Calculated properties

Formula & System & Theory & Remark & Result \\
\hline
interface between Zn (0001) and β-silicon nitride-structured Si$_{3}$N$_{4}$ (10$\bar{1}$0) & - & r2SCAN+rVV10 with HSE06 band edges & - & electron barrier 3.85 eV \\
P6/mmm ScB2(0001) on R3m InSe(0001) & - & r2SCAN+rVV10 with HSE06 band edges & this method failed a lab check: a barrier's change between two metals on one substrate & electron barrier 0.75 eV; hole barrier 0.38 eV \\
Al on InGaP2(001) & - & r2SCAN with HSE06 band edges & this method failed a lab check: a barrier's change between two contacts on one III–V crystal; this method failed a lab check: a barrier's change between two nitrides or other such compounds on Si or Ge & electron barrier 0.84 eV; hole barrier 0.89 eV \\
hexagonal TiB$_{2}$ (10$\bar{1}$1) on top of rhombohedral CaMgC$_{2}$O$_{6}$ (21$\bar{3}$4) & - & r2SCAN+rVV10 with HSE06 band edges & this method failed a lab check: a barrier's change between two metals on one substrate & electron barrier 2.48 eV; hole barrier 4.72 eV \\
hexagonal ScTe (10$\bar{1}$0)/rhombohedral AlF$_{3}$ (0001) interface & - & r2SCAN+rVV10 & this method failed a lab check: work of separation & work of separation 0.60 J/m² \\
amorphous Ca0.8La0.2O1.1 on Si & - & r²SCAN & a learned potential made the glass; this method failed its lab check & insulator density 3.508 g/cm³; insulator's optical permittivity 3.336 \\
tetragonal LaOF (001)/GdFeO3-type SrRuO$_{3}$ (010) interface & - & r2SCAN+rVV10 & an idealized interface; this method failed its lab check & inverse interface capacitance with relaxed ions -0.3 m²/F; added equivalent oxide thickness with relaxed ions -0.1 Å \\
cubic CoSi (100)/B1 LaBi (100) interface & - & r2SCAN+rVV10 & - & work of separation 1.77 J/m²; shortest distance across 2.46 Å; contact potential 0.82 eV \\
Te_N at the AlN/GaN(0001) interface & 2.85×10¹⁴ cm⁻² & r²SCAN & - & energy relative to the main interface site (in place of N, in the interior of GaN) -0.02 eV; energy relative to the main interface site (in place of N, in the sixth atomic layer of GaN) -0.01 eV; energy relative to the main interface site (in place of N, in the fourth atomic layer of GaN) 0.00 eV; energy relative to the main interface site (in place of N, in the second atomic layer of GaN) 0.10 eV; energy relative to the main interface site (in place of N, in the interior of AlN) 1.33 eV \\
tetragonal TiAl (110)/trigonal La$_{2}$O$_{2}$Se (01$\bar{1}$1) interface & - & r2SCAN+rVV10 & - & shortest distance across 1.95 Å; interface dipole 1.48 eV \\
P63mc AlN(0001)A on R-3m LiRhO2(0001) & - & r2SCAN+rVV10 & - & work of separation 3.36 J/m²; shortest distance across 1.82 Å; interface dipole 2.98 eV \\
interface of InP with In$_{0.5}$Al$_{0.3125}$Ga$_{0.1875}$As on a (001) InP substrate & - & HSE06 + SOC & - & electron barrier from the first layer into the second 0.008 eV; hole barrier from the first layer into the second -0.278 eV; calculated first layer's gap 1.384 eV; calculated second layer's gap 1.114 eV \\
Ge substituting for Si at the Si(001)/SiO$_{2}$ interface (dimer-containing model) & 1.69×10¹⁴ cm⁻² & HSE & energies inside the oxide are probably several eV too high; an idealized interface; this method failed its lab check & energy relative to the main interface site (in place of Si, in the interior of Si) 0.06 eV; energy relative to the main interface site (in place of Si, in the second atomic layer of Si) 0.00 eV; energy relative to the main interface site (in place of Si, in the interior of SiO2) 3.76 eV \\
interface of Ge with Al$_{0.75}$Ga$_{0.25}$As on a (110) GaAs substrate & - & HSE06 + SOC & - & hole barrier from the first layer into the second 1.093 eV; calculated first layer's gap 0.711 eV; calculated second layer's gap 1.954 eV \\
Cs2PtCl6(111)/SnF3(111) & - & r2SCAN+rVV10 with HSE06 band edges & - & valence offset (film less substrate) -0.36 eV; conduction offset (film less substrate) -1.18 eV \\
3C-Ag (110)/orthorhombic FeAl$_{6}$ (001) interface & - & r2SCAN+rVV10 & - & work of separation 2.40 J/m²; shortest distance across 2.49 Å; contact potential 0.14 eV \\
tetragonal CuAlSe$_{2}$ (110)/cubic ZnSe (110) interface & - & r2SCAN+rVV10 with dielectric-dependent hybrid r2SCAN band edges & this method missed its lab check & conduction offset (film less substrate) 0.39 eV \\
hexagonal Mg (10$\bar{1}$1)/monoclinic HfS$_{3}$ (001) interface & - & r2SCAN+rVV10 & this method failed a lab check: work of separation & work of separation 1.21 J/m² \\
trigonal Ta$_{2}$C (10$\bar{1}$0)/orthorhombic MoP$_{2}$ (010) interface & - & r2SCAN+rVV10 & - & work of separation 5.32 J/m²; shortest distance across 2.49 Å; contact potential -0.53 eV \\
F-43m GaAs(110) on P63/mmc MoSe2(0001) & - & r2SCAN+rVV10 with HSE06 band edges & - & valence offset (film less substrate) 0.13 eV; conduction offset (film less substrate) 0.03 eV \\
cubic GaP (110)/cubic ZnS (110) interface & - & r2SCAN+rVV10 & - & work of separation 1.67 J/m²; shortest distance across 2.32 Å; interface dipole 0.04 eV \\
tetragonal CuGaTe$_{2}$ (110)/tetragonal CdSnAs$_{2}$ (110) interface & - & r2SCAN+rVV10 & not checked against measurements & valence offset (film less substrate) 0.43 eV; conduction offset (film less substrate) 1.04 eV \\
crystalline Ta3Pt on amorphous Al2O3 with 4.5 O/nm² between them & - & r²SCAN & a learned potential made the glass & work function of the parted electrode 4.811 eV; unrelaxed work of separation 2.509 J/m² \\
Y$_{0.8}$Hf$_{0.2}$O$_{1.16}$N$_{0.29}$/GaN & - & r²SCAN & a learned potential made the glass & insulator density 5.818 g/cm³; insulator's optical permittivity 4.339 \\